| Formula | Symmetry | Case | experimental value | Method | Remark | Energy of formation [eV/atom] |
|---|---|---|---|---|---|---|
| 2H-SiC | P63mc | started as wurtzite | SiC (phase not stated): formation enthalpy -65.3 kJ/mol (298 K) | MACE-MPA-0 (machine-learned potential) | - | -0.27 |
| CuInTe2 | Pmn2_1 | - | CuInTe2 (I-42d): formation enthalpy -0.2775 eV/atom | PET-MAD-S 1.6 (machine-learned potential) | - | -0.32 |
| Cd4MgS8Zn3 | P3m1 | - | - | SCAN | doubtful: it includes the strain energy of another functional's geometry | -0.92 |
| Ir2Np | R-3m | - | - | PET-OMat-S (machine-learned potential) | - | -0.47 |
| Co5NbNiTi | Pmm2 | - | - | r2SCAN meta-GGA | doubtful | -0.16 |
| Ti2TaGe3 | Cmmm | - | - | PET-MAD-S 1.6 (machine-learned potential) | - | -0.35 |
| Se4SnZr | P2/m | - | - | DFT-LDA | doubtful: it includes the strain energy of another functional's geometry | -0.77 |
| CSi3Sn6 | R3m | - | - | PET-MAD-S 1.6 (machine-learned potential) | - | 0.42 |
| Al4CuRh3 | Pmmm | - | - | DFT (PBEsol) | - | -0.87 |
| GaMg2O6V | R3 | - | - | WC | - | -2.50 |
| Rh2CoPb | I4/mmm | - | - | PET-OMat-S (machine-learned potential) | - | 0.16 |
| Mg3N2 | P-3m1 | - | Mg3N2 (Ia-3): formation enthalpy -460 kJ/mol, or -0.954 eV/atom (298 K) | DFT-LDA | - | -0.89 |
| Cs2F6Rh | P-3m1 | - | - | SevenNet-l3i5 (machine-learned potential) | - | -2.26 |
| MoPtSe2Te2 | P-3m1 | - | - | RPA@r2SCAN | - | -0.26 |
| Hf3PtS6Se2 | C2/m | - | - | TM | doubtful: it includes the strain energy of another functional's geometry | -1.23 |
| AlFe14Sn | Cmmm | - | - | DFT (PBEsol) | - | 0.01 |
| C3Hf2V2 | C2/m | - | - | AM05 | doubtful: it includes the strain energy of another functional's geometry | -0.79 |
| Ba6Bi2K3O3Sb | C2/m | - | - | DFT (PBEsol) | - | -1.52 |
| W2NbS4Te2 | P3m1 | - | - | rev-vdW-DF2 | - | -0.69 |
| AgAlNaS4Tl | I-4 | - | - | WC | doubtful: it includes the strain energy of another functional's geometry | -0.72 |
| NbHgI4 | C2/m | - | - | rev-vdW-DF2 | - | -0.61 |
| STeTi | P2/m | - | - | r2SCAN meta-GGA | doubtful: it includes the strain energy of another functional's geometry | -1.16 |
| BaIrP2Rh | I-4m2 | - | - | optB88-vdW | - | -0.95 |
| CsRbBr2I4 | R-3m | - | - | r2SCAN+rVV10 | - | -1.16 |
| Mo3S8V | Pmm2 | - | - | HSE06 hybrid DFT | doubtful: it includes the strain energy of another functional's geometry | -0.94 |
| Nb4W5 | C2/m | - | - | PET-OMat-S (machine-learned potential) | - | -0.03 |
| Se4Te2V2Zr | P3m1 | FM ordering | - | mBEEF | doubtful: it includes the strain energy of another functional's geometry | -0.76 |
| Mn4Co2PdNi | Amm2 | - | - | HSE06 hybrid DFT | doubtful: it includes the strain energy of another functional's geometry | -0.25 |
| Hg4Se3S | P-43m | - | - | DFT (PBEsol) | - | -0.19 |
| Ag2La4MgZn | R-3m | - | - | vdW-DF2 | - | -0.31 |
| Ag7In | Fmmm | - | - | OFR2 | - | -0.03 |
| FeGa12 | Im-3 | - | - | r2SCAN meta-GGA | - | 0.08 |